## NbW₃Se₄Te₄ (space group P3m1), neutral antisite tungsten on the selenium sublattice (W_Se) (site 2 of 4), supercell of 36 atoms
rev-vdW-DF2 results
density of states within about 0.4 eV of the Fermi level: 0.360 states/eV per atom

## TaPtCuZn (space group F-43m)
PET-MAD-S 1.6 (machine-learned potential) results
lowest optical phonon at the zone centre (negative if imaginary): 119.8 cm⁻¹

## Ti₂ZnAl (space group P4/mmm), (110) surface plane, 5.9 Å thick
HSE results
remark: doubtful: it includes the strain energy of another functional's geometry
surface energy: 1.85 J/m²

## NiP₂ (space group Pnnm), substitutional copper impurity at the nickel site (Cu_Ni), 1 of 8 replaced
MS1 results
remark: doubtful: it includes the strain energy of another functional's geometry
substitution energy: 1.89 eV